Simulation summary

| Formula | Case | Theory | Remark | Result |
|---|---|---|---|---|
| amorphous Ga2O3 (a-Ga2O3) | Ga atom (bonded to 6 O at 1.89 to 2.25 Å), defect-free, quenched sample 7 | r²SCAN | such values missed their lab check; a learned potential made the glass | ⁷¹Ga quadrupole coupling C_Q (eQV_zz/h) -17.2 MHz; electric field gradient asymmetry parameter 0.38 |
| amorphous In-Ga oxide (In:Ga = 1:5) | Ga atom (neighbours O at 1.78, 1.82, 1.89 and 1.94 Å; nearest metal Ga at 2.66 Å; 3.71 Å from the defect) at an O vacancy (charge +2; the missing O was bonded to 2 In and 2 Ga; nearest metals Ga at 1.7 Å, Ga at 2.2 Å, In at 2.5 Å, In at 2.9 Å and Ga at 3.1 Å) | HSE06 on r²SCAN geometries | such values missed their lab check; a learned potential made the glass; includes a lasting rearrangement of the glass | ⁷¹Ga quadrupole coupling C_Q (eQV_zz/h) -26.5 MHz; electric field gradient asymmetry parameter 0.84 |
| amorphous In-Ga oxide (In:Ga = 1:2) | Ga atom (bonded to 4 O; 3.57 Å from the defect) at interstitial H (charge -1; as H on metal; nearest metals Ga at 1.8 Å, In at 2.0 Å, In at 2.7 Å, Ga at 3.2 Å and In at 3.4 Å) | HSE06 on r²SCAN geometries | such values missed their lab check; a learned potential made the glass; usually not the lowest form at this charge | ⁷¹Ga quadrupole coupling C_Q (eQV_zz/h) 16.9 MHz |
| amorphous indium gallium zinc oxide with an atomic ratio of In:Ga:Zn = 1:4:1 | Ga atom (with a share of the trapped electrons; neighbours O at 1.83, 1.98 and 2.03 Å; nearest metal In at 2.71 Å; 1.55 Å from the defect) at an O vacancy (charge 0; the missing O was bonded to 1 In and 2 Ga; nearest metals In at 1.2 Å, Ga at 1.6 Å, Ga at 3.2 Å, Ga at 3.3 Å and Ga at 3.4 Å) | LAK on r²SCAN geometries | such values missed their lab check; a learned potential made the glass; includes a lasting rearrangement of the glass | ⁷¹Ga quadrupole coupling C_Q (eQV_zz/h) -29.3 MHz; electric field gradient asymmetry parameter 0.65 |